Calculated properties

With r²SCAN, we obtain for TiFeGa (Pnma) a volume of 14 Å³/atom.